Calculated properties

## α-cristobalite SiO2(101) with 4.9 Si-CH3 per nm², etch step (*O)3Si(CH3) + H2O(g) → (*O)2Si(CH3)(OH) + *OH (H2O breaking the Si-O back bond), 1.63 nm² cell
transition-state theory on RPBE//r²SCAN+rVV10 results
remark: r2SCAN+rVV10 missed its lab check on barriers; a lower path may exist
log10(r/s⁻¹) for barrier crossing per vacant site from the gas at 1 Torr and 25 °C: -31.7
log10(r/s⁻¹) for barrier crossing per vacant site from the gas at 1 Torr and 250 °C: -17.4
log10(r/s⁻¹) for barrier crossing per vacant site from the gas at 1 Torr and 600 °C: -9.6

## the gas-phase ligand exchange SiHCl3 + SiH2Cl2 → SiCl4 + SiH3Cl
PBE0-D3(BJ)//ωB97X-D3(BJ) results
remark: not checked against measurements
enthalpic barrier at 298 K from infinitely separated reactants along the singlet reaction path: 170.1 kJ mol⁻¹